DFT results

With SCAN, we obtain for PtRh in P4/nmm a volume per atom of 14.2 Å³ per atom.
Calculations on NbP in Pnma (on the lattice of WP) with HSE06 yield a lowest zone-center optical phonon frequency (negative if imaginary) of 147.9 cm-1.
Calculations on L10 IrV (+1% biaxial strain in the (100) plane) with GW (G0W0@PBE) yield a calculated Eg of 0.00 eV.
Calculations on NbTi5C3 in P31m with PBEsol yield a volume per atom of 13.0 Å³ per atom.
With rev-vdW-DF2, we obtain for ordered AlP0.75Sb0.25 in I-42m a calculated Eg (direct) of 1.191 eV.
With r²SCAN, we obtain for Mg2TiGeO6 in C2/m a calculated Eg of 2.68 eV.
With HSE06+BSE, we obtain for Sc2PbSnO6 in R3 a n at 589 nm including e–h interaction of 2.375.
Calculations on Ga7P6Sb in R3m (on the lattice of In7P6Sb) with HSE06 yield a calculated Eg of 0.00 eV.
Calculations on Zn2CdTe3 in Cc (-0.75% biaxial strain in the (001) plane) with r²SCAN yield a calculated Eg (direct) of 1.542 eV.
Calculations on Cd2OSe in P3m1 (at 1 GPa) with LDA yield a volume per atom of 20.5 Å³ per atom.
Calculations on NiSnO2 in P63/mmc with HSE06 (remark: not the ground state) yield an elastic tensor component C13 of 87.41 GPa, an elastic tensor component C33 of 448.8 GPa, an elastic tensor component C44 of 58.02 GPa, a maximum spin magnetic moment on a single atom of 1.730 μ_B, a ν_VRH of 0.290 and a longitudinal wave velocity of the polycrystalline aggregate of 5.952 km/s.
With LDA, we obtain for Ga3ScO6 in R-3 a volume per atom of 10.3 Å³ per atom.
Calculations on Sr2CN2I2 in C2/m (on the lattice of Ba2CN2I2) with HSE06+BSE yield a lowest direct exciton binding energy of 1.071 eV, an E_opt (first bright exciton) of 4.107 eV and a n at 589 nm including e–h interaction of 2.069.
Calculations on PbBeSb2 in I-42d (+1% biaxial strain in the (100) plane) with HSEsol yield a mean density of states in a window of roughly ±0.2 eV centred on EF of 0.039 states/eV per atom, a strain energy Es of 1.458 meV per atom and a mean biaxial stress (tension positive) of 0.813 GPa.
Calculations on Bi3S3O2 in I4/mmm (+2.4% biaxial strain in the (001) plane) with PET-OMat-S+D3(BJ) (machine-learned potential) (remark: without LO-TO splitting) yield a highest Γ-point phonon frequency of 514 cm-1.
With r²SCAN, we obtain for Zn3CuTe4 in P-43m (+1% biaxial strain in the (110) plane) a crystal density of 5.747 g/cm³, an average nearest-neighbor distance of 2.596 Å, a smallest first-neighbour distance of tellurium of 2.566 Å, a longest Te–X distance (X = first-shell neighbor) of 2.647 Å and a perpendicular strain ε⊥ along the (110) normal of -1.004 %.
Calculations on Ga6As5Sb in Pmm2 with r²SCAN yield a calculated Eg of 0.50 eV.
With PBEsol, we obtain for SrAg2Se2 in I4/mmm (remark: doubtful) a static dielectric constant ε0 of 30.7.
With HSE06, we obtain for Bi2Mn in Pnnm (remark: not the ground state; doubtful: it relaxed to a cell whose proportions differ from the given one's by over 8%; without LO-TO splitting) a highest Γ-point phonon frequency of 171 cm-1.
With r²SCAN, we obtain for In3Co4Ge in Pmmm an E_f of 0.15 eV per atom.
Calculations on Zn4TaTi in P4/mmm with r2SCAN+SOC yield a mean density of states in a window of roughly ±0.2 eV centred on EF of 0.433 states/eV per atom.
With SCAN0, we obtain for ordered BeSn0.5Ge0.5P2 in I-4 a calculated Eg (direct) of 2.619 eV.
With N12, we obtain for InAg2NaCl6 in R3 (-3% biaxial strain in the (0001) plane) a direction-averaged optical dielectric constant of 3.456 and a directionally averaged long-wavelength refractive index of 1.859.
Calculations on PtRh2Ru in P4/mmm with rev-vdW-DF2 yield an E_f of -0.04 eV per atom.